First-principles data

- Li3Sr3La5O12 in #6: r2SCAN hole mass (along b) 3.9 m_e, hole mass (along c) 8.7 m_e, hole mass (along a) 12 m_e
- Li4YPu3S8 in #166: r2SCAN hole mass (in the ab plane) 27 m_e
- C22H18Cl2N2Pd in #2: r2SCAN+rVV10 hole mass (at 21° from b) 20 m_e, hole mass (along [01−1]) 35 m_e
- BaPdTe in P-6m2: r2SCAN+rVV10 hole mass (in the ab plane) 0.15 m_e, hole mass (along c) 0.97 m_e
- FrRbCu2Te2 in Cm: r2SCAN+rVV10 hole mass (along b) 0.17 m_e, hole mass (at 3° from the normal to the ab plane) 10 m_e, hole mass (at 3° from a) 18 m_e
- Rb3CeSm3Se8 in #166: r2SCAN+rVV10 hole mass (in the ab plane) 0.75 m_e, hole mass (along c) 7.8 m_e
- CsZn2TlSb2 in P-3m1: r2SCAN+rVV10 hole mass (in the ab plane) 0.77 m_e, hole mass (along c) 0.20 m_e
- Yb2Te5O13 in P-1: r2SCAN+rVV10 hole mass (at 10° from [101]) 2.1 m_e, hole mass (at 18° from b) 5.2 m_e, hole mass (at 24° from the normal to the bc plane) 8.6 m_e
- CsRb2V3F12 in #2: r2SCAN+U hole mass (at 16° from a) 38 m_e
- Na2Ag2PuSe4 in #12: r2SCAN hole mass (along b) 0.46 m_e, hole mass (at 2° from c) 5.7 m_e, hole mass (at 2° from the normal to the bc plane) 18 m_e
- Sr2UNpO6 in #14: r2SCAN+U hole mass (at 5° from the normal to the bc plane) 4.7 m_e, hole mass (at 5° from c) 5.5 m_e, hole mass (along b) 10 m_e
- GdBr2Cl in C2/m: r2SCAN+rVV10 hole mass (at 4° from [101]) 0.89 m_e, hole mass (along [10−1]) 5.3 m_e, hole mass (along b) 7.4 m_e
- K3HBrCl in #11: r2SCAN+rVV10 hole mass (along b) 3.1 m_e, hole mass (at 11° from the normal to the ab plane) 26 m_e
- ilmenite-type ZnTiO3: r2SCAN hole mass (in the ab plane) 1.8 m_e, hole mass (along c) 1.7 m_e
- InAl3(BO3)4 in #155: r2SCAN hole mass (in the ab plane) 7.2 m_e
- orthorhombic Cd2SnO4: r2SCAN hole mass (along a) 1.8 m_e, hole mass (along c) 2.3 m_e, hole mass (along b) 41 m_e
- Li5NI2 in Immm: r2SCAN hole mass (along a) 3.2 m_e, hole mass (along c) 6.0 m_e
- Cs2NaAl3F12 in #166: r2SCAN hole mass (in the ab plane) 17 m_e, hole mass (along c) 14 m_e
- CsTbSe4 in #125: r2SCAN+rVV10 hole mass (in the ab plane) 0.31 m_e
- Na3Sc2PuTe6 in C2/m: r2SCAN+rVV10 hole mass (along b) 0.28 m_e, hole mass (at 2° from a) 0.68 m_e, hole mass (at 2° from the normal to the ab plane) 4.3 m_e
- NbSbO4 in Pnna: r2SCAN hole mass (along a) 2.2 m_e, hole mass (along b) 3.2 m_e, hole mass (along c) 4.3 m_e
- KYMgSe3 in Cmcm: r2SCAN+rVV10 hole mass (along b) 1.1 m_e, hole mass (along a) 1.2 m_e, hole mass (along c) 4.9 m_e
- C6H10O2S in Pnma: r2SCAN+rVV10 hole mass (along a) 4.3 m_e, hole mass (along c) 9.6 m_e, hole mass (along b) 12 m_e
- NbVCo2Si2 in #6: r2SCAN hole mass (at 5° from a) 1.1 m_e, hole mass (along b) 1.2 m_e, hole mass (at 5° from the normal to the ab plane) 1.4 m_e
- Zn2Mn(AsO4)2 in #2: r2SCAN+U hole mass (at 13° from the normal to the bc plane) 9.1 m_e, hole mass (at 19° from b) 16 m_e, hole mass (at 16° from [01−1]) 30 m_e
- K4Ru2OBr10 in #139: r2SCAN+rVV10 hole mass (in the ab plane) 1.7 m_e
- TmScGe2O7 in #5: r2SCAN hole mass (at 6° from [10−1]) 1.4 m_e, hole mass (at 12° from [101]) 6.6 m_e, hole mass (along b) 7.5 m_e
- C10H20I8S4 in #2: r2SCAN+rVV10 hole mass (at 9° from [10−1]) 1.0 m_e, hole mass (at 25° from the normal to the ac plane) 3.8 m_e, hole mass (at 16° from [111]) 33 m_e
- BaAu2SnSe4 in #20: r2SCAN+rVV10 hole mass (along c) 0.36 m_e, hole mass (along b) 0.38 m_e, hole mass (along a) 0.97 m_e
- CoGaAlO4 in #91: r2SCAN+U hole mass (in the ab plane) 2.8 m_e, hole mass (along c) 3.0 m_e
- PdSe2Cl6 in #15: r2SCAN+rVV10 hole mass (along b) 5.0 m_e, hole mass (along c) 5.6 m_e, hole mass (normal to the bc plane) 22 m_e
- K2MgUS4 in P2/m: r2SCAN+rVV10 hole mass (along b) 0.58 m_e, hole mass (along [101]) 26 m_e